Simulation summary

InGaAl2N4(010) surface (Cm, monoclinic), thickness t = 4.8 Å
functional: DFT (r2SCAN)
ionization potential: 5.44 eV

Ga4TeSeS2, neutral vacant S site (Va_S) (site 1 of 2) in a sheet, relative to the pure elements, supercell of 32 atoms
functional: DFT (r2SCAN)
energy of formation: 3.57 eV

TaMoSe3Te (P3m1), Bi substituting for Te, 1 in 4
functional: PBE+D3(BJ)
substitution energy E_sub: 0.49 eV

PbSnSTe (R3m, rhombohedral)
functional: GLLB-SC
hole effective mass (harmonic mean over directions): 0.150 m_0

famatinite-type Cu3SbSe4(100) surface, thickness t = 14.1 Å
functional: DFT (PBEsol)
remark: doubtful: the cell's symmetry or starting geometry may have kept it from a lower structure
WF: 5.20 eV

Pt2TiAl6 (C2/m, monoclinic), substitutional Pb on the Al site (Pb_Al) (4-fold site), 1 out of 24
functional: DFT (PBE)
density of electronic states g(E) within roughly 0.4 eV on either side of the Fermi level: 0.609 states/eV per atom

HfZr5N6 (C2/m), (100) surface, 6.9 Å film
functional: DFT (PBE)
⟨d_NN⟩: 2.231 Å
height difference between the highest and lowest nuclei in the film: 4.795 Å
smallest interatomic separation: 2.163 Å

ThRh2Si2 (I4/mmm, tetragonal), substitutional Bi on the Si site (Bi_Si), 1 out of 10
functional: DFT (PBEsol)
density of electronic states g(E) within roughly 0.4 eV on either side of the Fermi level: 0.560 states/eV per atom

beta-YPS(110) surface, thickness t = 10.7 Å
functional: DFT (PBE)
ionization potential: 6.31 eV

Ga2AlAs3(100) surface (Imm2, orthorhombic), thickness t = 10.0 Å
functional: DFT (r2SCAN)
⟨d_NN⟩: 2.436 Å
height difference between the highest and lowest nuclei in the film: 8.472 Å
smallest interatomic separation: 2.417 Å

Co23B6 (Fm-3m)
functional: DFT (PBE)
density of electronic states g(E) within roughly 0.4 eV on either side of the Fermi level: 1.059 states/eV per atom
spin polarisation of the electronic states near the Fermi level: -51.63 %
largest local magnetic moment (spin contribution): 1.926 μ_B

Al4C2Si(11-20) surface (R-3m, rhombohedral), thickness t = 5.3 Å
functional: DFT (PBE)
WF: 4.20 eV

ZrHfS2Se2 (P-3m1, trigonal), neutral H at an interstitial site (H_i), 24 atoms per supercell
functional: PBE+D3(BJ)
maximum host-atom displacement: 0.100 Å

TiMo3Al3 (R3), V substituting for Ti, 1 in 5
functional: MACE-MPA-0 (machine-learned potential)
substitution energy E_sub: 0.14 eV

InSbSTe2 (R3m, rhombohedral), 2D slab, 1L nanosheet
functional: PBE+D3(BJ)
E_f: -0.20 eV per atom

ordered GaSb0.25P0.75 (P-43m, cubic)
functional: DFT (LDA)
electron effective mass m*: 0.08 m_0

NaLi3C2O6 (C2/m)
functional: MACE-MPA-0 (machine-learned potential)
mean atomic volume: 12.4 A^3/atom

ordered Cd0.5Zn0.5Te(11-20) surface (P3m1, trigonal), thickness t = 9.0 Å
functional: DFT (PBE)
⟨d_NN⟩: 2.676 Å
height difference between the highest and lowest nuclei in the film: 7.455 Å
smallest interatomic separation: 2.600 Å

ZrTi5N6(100) surface (C2/m, monoclinic), thickness t = 13.0 Å
functional: DFT (PBE)
WF: 3.01 eV

CuGaW2O8 (P2, monoclinic), substitutional N on the O site (N_O) (site 3 of 4), 12.5% N substitution
functional: mBJ
M_tot per cell: 1 μ_B
largest local magnetic moment (spin contribution): 0.781 μ_B

In3PAs2(11-20) surface (P3m1, trigonal), thickness t = 6.5 Å
functional: DFT (LDA)
remark: doubtful: it includes the strain energy of another functional's geometry
surface energy σ: 0.71 J m-2

ordered Si0.5Ge2.5N4 (I-4, tetragonal)
functional: DFT (PBEsol)
E_mix (ref. Ge3N4 and Si3N4, both I-43d): 2.833 meV atom⁻¹

HfSnS3Se (Cm), sheet, 2 layers
functional: rev-vdW-DF2
remark: doubtful
CBM depth below vacuum: 6.36 eV

W6C5 (C2/m), (110) surface, 13.1 Å film
functional: DFT (PBEsol)
density of electronic states g(E) within roughly 0.2 eV on either side of the Fermi level: 0.390 states/eV per atom

ReRuB4 (P-6m2, hexagonal), neutral vacant Re site (Va_Re), relative to the pure elements, supercell of 24 atoms
functional: DFT (PBEsol)
energy of formation: 6.15 eV

CdZn3S4 (Amm2)
functional: DFT (PBEsol)
mean atomic volume: 21.6 A^3/atom

BiGaO3 (R3c, rhombohedral)
functional: PBE+D3(BJ)
mean atomic volume: 12.2 A^3/atom

CuZnSe2 (R3m), In substituting for Cu, 1 in 7
functional: RPBE
density of electronic states g(E) within roughly 0.4 eV on either side of the Fermi level: 0.436 states/eV per atom

In5GaSe6 (Cm, monoclinic)
functional: PET-OMAD-S+D3(BJ) (machine-learned potential)
mean atomic volume: 26.6 A^3/atom

Al2NP (P3m1, trigonal), neutral N antisite on the P site (N_P), relative to the pure elements, supercell of 36 atoms
functional: DFT (r2SCAN)
remark: doubtful: it includes the strain energy of another functional's geometry
energy of formation: -2.11 eV

GaAl2PAs2(11-20) surface (P3m1, trigonal), thickness t = 5.9 Å
functional: DFT (r2SCAN)
remark: doubtful: it includes the strain energy of another functional's geometry
surface energy σ: 0.91 J m-2

ordered WTe0.25S1.75, 2D slab
functional: DFT (PBE)
remark: doubtful: the gap is so narrow that the bands may be crossed or inverted
computed band gap: 0.11 eV